Simulation summary

crystal	space group	system	theory	remark	result
GeMnSc	No. 129	substitutional Re impurity at the Mn site, 1 out of 8	PBEsol+DMFT	-	largest lasting moment of a d shell in the paramagnet 2.493 μB; largest instantaneous moment of a d shell 2.941 μB
IrCo2Pt	R-3m	(11-20) surface, 4.0 Å film	PBEsol+DMFT	-	largest lasting moment of a d shell in the paramagnet 1.472 μB; largest instantaneous moment of a d shell 1.871 μB; mass enhancement of the quasiparticles 3.148
CsCl-type MnPd	-	-	PBEsol+DMFT	-	largest lasting moment of a d shell in the paramagnet 3.908 μB; largest instantaneous moment of a d shell 3.993 μB
CrNi3S4	P-43m	-	PBEsol+DMFT	-	largest lasting moment of a d shell in the paramagnet 0.220 μB; largest instantaneous moment of a d shell 1.930 μB; mass enhancement of the quasiparticles 1.524
Pt<sub>6</sub>TiV	No. 123	-	PBEsol+DMFT	-	largest lasting moment of a d shell in the paramagnet 1.585 μB; largest instantaneous moment of a d shell 2.302 μB; mass enhancement of the quasiparticles 2.155
Mn<sub>2</sub>Se<sub>4</sub>Ti	No. 8	-	PBEsol+DMFT	-	largest lasting moment of a d shell in the paramagnet 4.708 μB; largest instantaneous moment of a d shell 4.740 μB
Co<sub>2</sub>GaY<sub>2</sub>	No. 127	-	PBEsol+DMFT	-	largest lasting moment of a d shell in the paramagnet 0.383 μB; largest instantaneous moment of a d shell 1.465 μB
AsMnPdPt<sub>4</sub>	No. 123	-	PBEsol+DMFT	-	largest lasting moment of a d shell in the paramagnet 4.103 μB; largest instantaneous moment of a d shell 4.187 μB
Hf<sub>3</sub>S<sub>8</sub>V	No. 10	-	PBEsol+DMFT	-	largest lasting moment of a d shell in the paramagnet 1.044 μB; largest instantaneous moment of a d shell 1.906 μB
NiB4	R-3m	N substituting for B (7-fold site), 1 in 52	PBEsol+DMFT	-	largest lasting moment of a d shell in the paramagnet 0.043 μB; largest instantaneous moment of a d shell 1.054 μB
CoTi	No. 123	-	PBEsol+DMFT	-	largest lasting moment of a d shell in the paramagnet 0.501 μB; largest instantaneous moment of a d shell 1.627 μB; mass enhancement of the quasiparticles 1.704
Mn2HfWO8	Cmmm	-	PBEsol+DMFT	not the ground state	largest lasting moment of a d shell in the paramagnet 3.861 μB; largest instantaneous moment of a d shell 3.945 μB
CrNi<sub>3</sub>Te<sub>4</sub>	No. 215	-	PBEsol+DMFT	-	largest lasting moment of a d shell in the paramagnet 0.963 μB; largest instantaneous moment of a d shell 2.343 μB
CrFe5Pd2	I4/mmm	-	PBEsol+DMFT	-	largest lasting moment of a d shell in the paramagnet 1.498 μB; largest instantaneous moment of a d shell 2.266 μB; mass enhancement of the quasiparticles 2.999
Zr2VSe6	R-3	-	PBEsol+DMFT	-	largest lasting moment of a d shell in the paramagnet 1.276 μB; largest instantaneous moment of a d shell 2.060 μB; mass enhancement of the quasiparticles 2.085
La438 (La<sub>4</sub>Ni<sub>3</sub>O<sub>8</sub>)	No. 139	-	PBEsol+DMFT	-	largest lasting moment of a d shell in the paramagnet 0.500 μB; largest instantaneous moment of a d shell 1.062 μB